Si(100)-(2×1) slab fully H-capped at the dimers, one H per dimer atom, etch step (*Si)SiF3 + HF(g) + HF(g) → *SiH + HF(g) + SiF4(g) (HF breaking the last Si-Si back bond, with a second HF as the proton's relay; once the site has reacted with 2 HF), in-plane supercell area: 1.18 nm2 by transition-state theory on rev-vdW-DF2//r²SCAN+rVV10 (remark: r2SCAN+rVV10 missed its lab check on barriers) => log10 k_ads→TS (s⁻¹) at 25 °C, adsorbed state as reactant -12.5, log10 k_ads→TS (s⁻¹) at 250 °C, adsorbed state as reactant -2.0, log10 k_ads→TS (s⁻¹) at 600 °C, adsorbed state as reactant 3.6
(101) face of α-cristobalite (SiO2) bearing 4.9 single silanols (≡Si–OH) per square nanometre, reaction O-H* + Si2H6 → O-SiH2(SiH3)* + H2 (first ligand exchange), computational cell spanning 1.63 nm^2 by transition-state theory on r²SCAN+rVV10 (remark: this method missed its lab check on barriers) => log10 surface reaction rate constant (s⁻¹, from the adsorbed state, 300 °C) -2.3, log10 surface reaction rate constant (s⁻¹, from the adsorbed state, 400 °C) -0.3